RuSc/a-Al2O3 interface by r2SCAN meta-GGA (remark: a learned potential made the glass) -> work function of the metal surface exposed by separating the interface 2.949 eV, work per unit area to separate the interface without relaxation 3.282 J/m2
IrW/a-Al2O3 interface by r2SCAN meta-GGA (remark: a learned potential made the glass) -> work function of the metal surface exposed by separating the interface 4.676 eV, work per unit area to separate the interface without relaxation 2.291 J/m2
largely disordered Ru3Lu/a-HfO2 interface, with 2 O/nm² at the interface by r2SCAN meta-GGA (remark: a learned potential made the glass) -> work function of the metal surface exposed by separating the interface 3.808 eV, work per unit area to separate the interface without relaxation 4.124 J/m2
Sb3Co/a-HfO2 interface by r2SCAN meta-GGA (remark: a learned potential made the glass) -> work function of the metal surface exposed by separating the interface 4.479 eV, work per unit area to separate the interface without relaxation 0.267 J/m2
crystalline Zr3TiN4/a-ZrO2 interface, with 2 O/nm² at the interface by r2SCAN meta-GGA (remark: a learned potential made the glass) -> work function of the metal surface exposed by separating the interface 4.643 eV, work per unit area to separate the interface without relaxation 4.451 J/m2
Pt/a-HfSiO4 interface by r2SCAN meta-GGA (remark: a learned potential made the glass) -> work function of the metal surface exposed by separating the interface 5.330 eV, work per unit area to separate the interface without relaxation 0.649 J/m2
Co3Al on amorphous ZrO2 by r2SCAN meta-GGA (remark: a learned potential made the glass) -> work function of the metal surface exposed by separating the interface 4.234 eV, work per unit area to separate the interface without relaxation 2.075 J/m2
largely disordered LuNb on amorphous HfO2 with 2 O/nm² between them by r2SCAN meta-GGA (remark: a learned potential made the glass) -> work function of the metal surface exposed by separating the interface 3.399 eV, work per unit area to separate the interface without relaxation 4.233 J/m2
Mo3Ag on amorphous Al2O3 by r2SCAN meta-GGA (remark: a learned potential made the glass) -> work function of the metal surface exposed by separating the interface 3.959 eV, work per unit area to separate the interface without relaxation 1.067 J/m2
NiPd on amorphous Al2O3 by r2SCAN meta-GGA (remark: a learned potential made the glass) -> work function of the metal surface exposed by separating the interface 4.626 eV, work per unit area to separate the interface without relaxation 1.267 J/m2
crystalline TiC on amorphous Al2O3 with 4.5 O/nm² between them by r2SCAN meta-GGA (remark: a learned potential made the glass) -> work function of the metal surface exposed by separating the interface 4.636 eV
crystalline ScVN2/a-Al2O3 interface, with 7 O/nm² at the interface by r2SCAN meta-GGA (remark: a learned potential made the glass) -> work function of the metal surface exposed by separating the interface 4.731 eV